DFT results

CsClF2 (space group C2/m, monoclinic), neutral V_{F}, periodic cell with 32 atoms
functional: DFT-r2SCAN
net spin magnetisation per cell: 1 μB
maximum spin magnetic moment on a single atom: 0.466 μB

ordered In0.2Ga0.8As0.4Sb0.6 (space group I-4m2, tetragonal), Sn_{Sb} (next to 4 Ga), 1-in-15 replacement
functional: DFT-HSE06
theoretical max. energy gap near EF: 0.339 eV
theoretical highest occupied to lowest unoccupied eigenvalue gap: 0.000 eV

Ca2La3Ir2 (space group C2/m, monoclinic), (110) face, 11.2 Å slab
functional: DFT-PBEsol
surface energy γ: 0.9 J m⁻²

Ti3Ga2N (space group P4132, cubic), C_{N}, 1-in-4 replacement
functional: DFT-PBEsol
energy of substitution: 2.3 eV

ordered Sn0.0625Si0.9375 (space group P3m1, trigonal), neutral V_{Si} (site 2 of 15), periodic cell with 64 atoms
functional: DFT-PBEsol
N(E) within ~0.4 eV of EF: 0.108 states/eV per atom

ordered Ag2Al0.5Ga0.5BS4 (space group C2, monoclinic)
functional: DFT-PBEsol
remark: doubtful: it relaxed to a cell whose proportions differ from the given one's by over 8%
theoretical energy gap: 1.7 eV

ordered CdS0.25Te0.75 (space group Amm2, orthorhombic), Bi_{Te} (site 2 of 2), 1-in-12 replacement
functional: DFT-r2SCAN
unit-cell parameter a: 4.453 angstrom
b-axis lattice constant: 9.097 angstrom
lattice constant c: 12.90 angstrom
⟨dNN⟩ (dopant site, 4-fold coordination): 2.831 angstrom
relative change in volume per atom: 0.208 %

MgRhCo2C (space group P4/mmm, tetragonal), neutral V_{Rh}, relative to the pure elements, supercell of 30 atoms
functional: PET-OMat-S (machine-learned potential)
ΔEf: 1.0 eV

Ru3PtGeSi3, thin (110)-oriented layer, film thickness ~11 Å
functional: HISS
theoretical energy gap: 0.0 eV

HfZrS3Te (space group P-3m1), Br substituting for S (site 3 of 3), 1 in 18
functional: DFT-r2SCAN
N(E) within ~0.4 eV of EF: 0.273 states/eV per atom

Cs2TiF4Cl2 (space group C2/m, monoclinic)
functional: DFT (LDA)
remark: doubtful
directionally averaged hole effective mass (harmonic mean): 3.781 m_0

Ta3Sn (space group Pm-3n), Cu substituting for Sn, 1 in 8
functional: DFT-HSE06
N(E) within ~0.4 eV of EF: 0.859 states/eV per atom

Ga2SiSe (space group I-42d, tetragonal)
functional: DFT-HSE06
theoretical energy gap: 1.7 eV

TlInCuCl2Br2 (space group Cmcm, orthorhombic)
functional: OFR2
remark: doubtful: it includes the strain energy of another functional's geometry
ΔE_mix vs. I4/mmm Tl2CuCl2Br2 and I4/mmm In2CuCl2Br2: -2.409 meV/atom

stillwellite-type BaBAsO5, neutral V_{O} (next to 1 As), periodic cell with 24 atoms
functional: DFT-PBEsol
theoretical max. energy gap near EF: 3.880 eV
theoretical highest occupied to lowest unoccupied eigenvalue gap: 3.880 eV

GaAl6PAs6 (space group R3m), neutral As vacancy (site 2 of 6), 42-atom cell
functional: DFT-r2SCAN
maximum spin magnetic moment on a single atom: 0.113 μB

Sc3AsTe3 (space group P21/m, monoclinic), (010) face, 7.9 Å slab
functional: DFT-HSE06
theoretical minimum direct band gap: 1.162 eV

FeCo4 (space group P-3m1, trigonal), (10-10) face, 8.5 Å slab
functional: DFT-HSE06
remark: doubtful: it includes the strain energy of another functional's geometry
surface energy γ: 1.7 J m⁻²

Ga2Sn2Bi (space group I4/mmm, tetragonal), (101) face, 11.2 Å slab
functional: DFT-r2SCAN
average nearest-neighbor distance: 2.776 angstrom
geometric slab thickness excluding atomic radii: 11.30 angstrom
shortest interatomic contact: 2.628 angstrom

ordered Mg0.4Cd0.6S0.4Se0.6 (space group Cm, monoclinic), (010) face, 8.4 Å slab
functional: HISS
ionisation energy: 7.0 eV

infinite-layer SrCuO2, Ga_{Cu}, 1-in-8 replacement
functional: DFT-r2SCAN
N(E) within ~0.4 eV of EF: 0.153 states/eV per atom

Ba2BiSbO6 (space group C2/m, monoclinic), Zn_{Bi}, 1-in-4 replacement
functional: r2SCAN+rVV10
energy of substitution: 0.1 eV

TiCoSi (space group P4/nmm, tetragonal), neutral V_{Ti}, periodic cell with 24 atoms
functional: DFT-r2SCAN
mean outward NN displacement Δr around the defect: -0.021 angstrom
displacement d_max of the most displaced host atom: 0.110 angstrom

Al3PO7 (space group R3m, rhombohedral), neutral V_{Al}, relative to the pure elements, supercell of 33 atoms
functional: PBEsol+D3
remark: doubtful: it includes the strain energy of another functional's geometry
ΔEf: 13.1 eV

ordered LiIn0.5Ga0.5Se2 (space group I-4, tetragonal)
functional: DFT-r2SCAN
unit-cell parameter a: 5.930 angstrom
lattice constant c: 11.29 angstrom

elpasolite Rb2NaErF6
functional: TASK
maximum spin magnetic moment on a single atom: 2.829 μB

MoCr2 (space group P63/mmc, hexagonal), neutral C_{i}, periodic cell with 36 atoms
functional: DFT (LDA)
N(E) within ~0.4 eV of EF: 1.212 states/eV per atom

Y8As3PS3 (space group R-3m), neutral H interstitial, 30-atom cell
functional: DFT-HSE06
N(E) within ~0.4 eV of EF: 0.297 states/eV per atom

RuRh4Pt4 (space group I4/mmm, tetragonal)
functional: DFT-PBEsol
lowest zone-center optical phonon frequency (negative if imaginary): 106.9 cm⁻¹

FeAl5 (space group I4/mcm), neutral Al-on-Fe antisite, 24-atom cell, Al-rich
functional: TM
remark: doubtful: it includes the strain energy of another functional's geometry
ΔEf: 0.7 eV

ordered Sn0.125Ge0.75Si0.125 (space group P3m1, trigonal), Bi_{Ge} (site 8 of 12), 1-in-36 replacement
functional: DFT-r2SCAN
energy of substitution: 1.4 eV

Rh6BSn4 (space group P63/mmc), neutral Sn vacancy (site 1 of 3), 44-atom cell
functional: DFT-PBEsol
N(E) within ~0.4 eV of EF: 0.455 states/eV per atom